orthorhombic Nb2Ni3Se8 (Pbam) by DFT-HSE06 → calculated E_gap 0.6 eV
orthorhombic NbFePd4 (Pmmm) by DFT-r2SCAN → largest magnetic moment from the spin density integrated over an atomic sphere 3.42 Bohr magnetons